DFT results

Nb18AlB35 (R3m) was studied in HSE, where its DOS near E_F (about ±0.4 eV) equals 0.293 states/eV per atom. Within HSEsol, Pb substituting for Bi in Sr₃Pd₄Bi₂Sb₂ (No. 164) (1 in 8) is found to have a DOS near E_F (about ±0.4 eV) of 0.255 states/eV per atom. Within r²SCAN, a neutral Mo vacancy (next to 8 Mo) in Mo₇Ni (No. 229) (32-atom cell) (remark: doubtful: the average over energy may be far from the value at the Fermi level itself, and can even change the other way) is found to have a DOS near E_F (about ±0.4 eV) of 0.910 states/eV per atom. A neutral H interstitial in Ti2WGe2 (P4/mbm) (30-atom cell) was studied in rev-vdW-DF2, where its DOS near E_F (about ±0.4 eV) equals 0.462 states/eV per atom.